Simulation summary

Q: What does non-spin-polarized r2SCAN+rVV10//rev-vdW-DF2 give for the loss of one I atom from adsorbed SiH2I to the Cu(111) surface, leaving SiH2* and I* (remark: the same calculation in rev-vdW-DF2 missed its lab check; these minima needn't be the lowest)?
A: The ΔE‡_fwd relative to the local minimum adjoining the TS on the reactant side is -0.031 eV and the ETS − E(local minimum just after the TS) is 0.199 eV.

Task: estimate the non-spin-polarized r2SCAN+rVV10//rev-vdW-DF2 in VASP result for the reaction NHNH* → NHN* + H* on Ru(10-15) (remark: the same calculation in rev-vdW-DF2 missed its lab check; these minima needn't be the lowest).
Answer: ΔE‡_fwd relative to the local minimum adjoining the TS on the reactant side 1.034 eV and ETS − E(local minimum just after the TS) 0.796 eV

Task: estimate the non-spin-polarized r2SCAN+rVV10//rev-vdW-DF2 in VASP result for the loss of one H atom from adsorbed CH3CH2CH2CH2 to the Ir(111) surface, leaving CH3CH2CHCH2* and H* (remark: the same calculation in rev-vdW-DF2 missed its lab check; these minima needn't be the lowest).
Answer: ΔE‡_fwd relative to the local minimum adjoining the TS on the reactant side 0.392 eV and ETS − E(local minimum just after the TS) 0.581 eV

Task: estimate the non-spin-polarized r2SCAN+rVV10//rev-vdW-DF2 in VASP result for the reaction Me-amd* → CH3NC(CH2)NCH3* + H* on IrSi(011) (Me-amd: N,N'-dimethylacetamidinate) (remark: the same calculation in rev-vdW-DF2 missed its lab check; these minima needn't be the lowest).
Answer: ΔE‡_fwd relative to the local minimum adjoining the TS on the reactant side 0.541 eV and ETS − E(local minimum just after the TS) 0.528 eV

Q: What does non-spin-polarized r2SCAN+rVV10//rev-vdW-DF2 in VASP give for the reaction SiH2I2* → SiHI2* + H* on tetragonal MoSi2(112) (remark: the same calculation in rev-vdW-DF2 missed its lab check; these minima needn't be the lowest)?
A: The ΔE‡_fwd relative to the local minimum adjoining the TS on the reactant side is 0.211 eV and the ETS − E(local minimum just after the TS) is 1.115 eV.

Q: What does non-spin-polarized r2SCAN+rVV10//rev-vdW-DF2 give for the reaction cyclo[CH(SiCl2)CHCHCHCH]* → cyclo[CH(SiCl)CHCHCHCH]* + Cl* on NiSi2(111) (remark: the same calculation in rev-vdW-DF2 missed its lab check; these minima needn't be the lowest)?
A: The ΔE‡_fwd relative to the local minimum adjoining the TS on the reactant side is 0.978 eV and the ETS − E(local minimum just after the TS) is 0.624 eV.

Q: What does non-spin-polarized r2SCAN+rVV10//rev-vdW-DF2 give for the reaction CH4* → CH3* + H* on tetragonal WSi2(112) (remark: the same calculation in rev-vdW-DF2 missed its lab check; these minima needn't be the lowest)?
A: The ΔE‡_fwd relative to the local minimum adjoining the TS on the reactant side is 1.401 eV and the ETS − E(local minimum just after the TS) is 1.806 eV.

Task: estimate the non-spin-polarized r2SCAN+rVV10//rev-vdW-DF2 result for the reaction CCN* → C2* + N* on Mo3Si(110) (remark: the same calculation in rev-vdW-DF2 missed its lab check; these minima needn't be the lowest).
Answer: ΔE‡_fwd relative to the local minimum adjoining the TS on the reactant side 0.861 eV and ETS − E(local minimum just after the TS) 1.308 eV

Q: What does non-spin-polarized r2SCAN+rVV10//rev-vdW-DF2 give for the reaction SiBrCl* → SiBr* + Cl* on C49-TiSi2(021) (remark: the same calculation in rev-vdW-DF2 missed its lab check; these minima needn't be the lowest)?
A: The ΔE‡_fwd relative to the local minimum adjoining the TS on the reactant side is 0.022 eV and the ETS − E(local minimum just after the TS) is 1.284 eV.

Q: What does non-spin-polarized r2SCAN+rVV10//rev-vdW-DF2 in VASP give for the reaction Mo(NH)I2* → Mo(NH)I* + I* on β-Mo2N(001) (remark: the same calculation in rev-vdW-DF2 missed its lab check; these minima needn't be the lowest)?
A: The ΔE‡_fwd relative to the local minimum adjoining the TS on the reactant side is 0.064 eV and the ETS − E(local minimum just after the TS) is 0.196 eV.

Q: What does non-spin-polarized r2SCAN+rVV10//rev-vdW-DF2 give for the loss of one Cl atom from adsorbed CH3Cl to the Mo(321) surface, leaving CH3* and Cl* (remark: the same calculation in rev-vdW-DF2 missed its lab check; these minima needn't be the lowest)?
A: The ΔE‡_fwd relative to the local minimum adjoining the TS on the reactant side is 0.226 eV and the ETS − E(local minimum just after the TS) is 2.923 eV.

Q: What does non-spin-polarized r2SCAN+rVV10//rev-vdW-DF2 give for the reaction Ti(N(CH3)2)2Cl2* + H* → Ti(N(CH3)2)Cl2* + HN(CH3)2* on Al3Ti(110) (remark: the same calculation in rev-vdW-DF2 missed its lab check; these minima needn't be the lowest)?
A: The ΔE‡_fwd relative to the local minimum adjoining the TS on the reactant side is 1.496 eV and the ETS − E(local minimum just after the TS) is 0.986 eV.